Simulation summary

1. Lu3ScC2Cl4 [Pm, No. 6]: r2SCAN+D3(BJ) ω_max(Γ) of the simulation cell 581.4 cm^-1, alloy formation enthalpy from the R-3m parent compounds Lu2CCl2 and Sc2CCl2 5.597 meV per atom
2. Gd3ZrO [P-4m2], -1.5% uniaxial strain along [001]: MACE-MPA-0 (machine-learned potential) ω_max(Γ) of the simulation cell 363.2 cm^-1, strain energy 1.641 meV per atom, σ_uniaxial (tensile > 0) -1.531 GPa
3. Ga2InNSbAs [Cm, No. 8]: PET-OMAD-S (machine-learned potential) ω_max(Γ) of the simulation cell 580.2 cm^-1, alloy formation enthalpy from the Imm2 parent compounds Ga2InNSb2 and Ga2InNAs2 10.92 meV per atom
4. Li2AgAl3Te6 [P31m, No. 157]: HSE06 ω_max(Γ) of the simulation cell 344.6 cm^-1, alloy formation enthalpy from the P3m1 parent compounds AgAlTe2 and LiAlTe2 -1.176 meV per atom
5. AgP3O6 [P2/m, No. 10]: r2SCAN ω_max(Γ) of the simulation cell 878.1 cm^-1
6. Sc3CoNiPt [I4/mmm, No. 139]: r2SCAN (remark: doubtful) ω_max(Γ) of the simulation cell 287.2 cm^-1, alloy formation enthalpy from the P4/mmm parent compounds Sc3CoNi2 and Sc3CoPt2 -12.12 meV per atom
7. CsZnInBr4Cl2 [C2, No. 5]: LDA ω_max(Γ) of the simulation cell 260.8 cm^-1
8. Y2S3 [C2/c, No. 15]: PBEsol ω_max(Γ) of the simulation cell 318.2 cm^-1
9. SrCd5Se6 [C2/m, No. 12]: r2SCAN ω_max(Γ) of the simulation cell 181.4 cm^-1
10. Cs2Li2Cd2TeSe3 [C2, No. 5]: HSE06 ω_max(Γ) of the simulation cell 324.4 cm^-1, alloy formation enthalpy from the I-4m2 parent compounds CsLiCdTe2 and CsLiCdSe2 6.988 meV per atom
11. Hf2Zr4Ni5Ru [I4mm, No. 107]: SevenNet-l3i5 (machine-learned potential) ω_max(Γ) of the simulation cell 198.7 cm^-1
12. InGa3SbAs3 [Pm]: r2SCAN ω_max(Γ) of the simulation cell 255.8 cm^-1, alloy formation enthalpy from the Pm parent compounds InGa3Sb4 and InGa3As4 4.829 meV per atom
13. MgPd2Au [C2/m, No. 12]: PET-OMAD-S (machine-learned potential) ω_max(Γ) of the simulation cell 252.6 cm^-1
14. Ba4SeS3I4 [C2, No. 5]: HSE06 ω_max(Γ) of the simulation cell 501.9 cm^-1, alloy formation enthalpy from the C2/m parent compounds BaSI and BaSeI 4.585 meV per atom
15. Na2Ni3Se4 [Fmmm, No. 69]: MACE-MPA-0 (machine-learned potential) ω_max(Γ) of the simulation cell 290.5 cm^-1
16. Cs3BS2O [Pm, No. 6]: PBEsol ω_max(Γ) of the simulation cell 1299 cm^-1